Within LDA (VWN), simple hexagonal germanium is found to have a density of states within about 0.2 eV of the Fermi level of 0.408 states/eV per atom and a mean Fermi velocity of 15.05 10⁵ m/s.
GaZn2AuSr (space group I4mm) was studied in rev-vdW-DF2, where its density of states within about 0.2 eV of the Fermi level equals 0.481 states/eV per atom.
Within DFT-r2SCAN, Ni3InSn3 (space group Cm) is found to have a density of states within about 0.2 eV of the Fermi level of 0.453 states/eV per atom.
Within WC, Sr4GaSi3 (space group Pmm2) (+1% uniaxial strain along [001]) is found to have a density of states within about 0.2 eV of the Fermi level of 0.360 states/eV per atom.
GaSb2Se (space group R3m) (sheared by +5.4% between the [0001] and [11-20] axes) was studied in HSE06+D3(BJ), where its density of states within about 0.2 eV of the Fermi level equals 0.297 states/eV per atom and its mean Fermi velocity equals 6.812 10⁵ m/s.
In2Er2La2O (space group I4/mmm) was studied in HSEsol (remark: doubtful: the average over energy may be far from the value at the Fermi level itself, and can even change the other way), where its density of states within about 0.2 eV of the Fermi level equals 0.399 states/eV per atom.
Sc4AgNi2Zn (space group R-3m) was studied in DFT-r2SCAN, where its density of states within about 0.2 eV of the Fermi level equals 0.691 states/eV per atom, its shear modulus (Hill average) equals 37.14 GPa, its Young's modulus (Hill average) equals 99.08 GPa, its elastic constant C11 equals 152.5 GPa, its elastic constant C12 equals 75.47 GPa and its elastic constant C13 equals 72.70 GPa.
Within rSCAN, AgAuMn (space group I4mm) is found to have a density of states within about 0.2 eV of the Fermi level of 0.287 states/eV per atom, a mean Fermi velocity of 8.757 10⁵ m/s, a spin polarisation near the Fermi level of -7.48 % and a largest spin moment on one atom of 3.971 μB.
Al4AgPtSc2 (space group Amm2) was studied in DFT-r2SCAN, where its density of states within about 0.2 eV of the Fermi level equals 0.277 states/eV per atom.
Al2GaBSb4 (space group Imm2) was studied in MS2, where its density of states within about 0.2 eV of the Fermi level equals 0.397 states/eV per atom.
TiIn2RbCl6 (space group R3) was studied in PBEsol+SOC, where its density of states within about 0.2 eV of the Fermi level equals 0.666 states/eV per atom, its largest spin moment on one atom equals 0.872 μB and its largest orbital moment on one atom, in size equals 0.055 μB.
Within DFT-r2SCAN, Co3Mo3Nb (space group P-6m2) (-2.25% strain applied along the [11-20] axis) is found to have a density of states within about 0.2 eV of the Fermi level of 0.892 states/eV per atom, an energy relative to the unstrained cell of 7.782 meV/atom and a uniaxial stress, positive in tension of -8.733 GPa.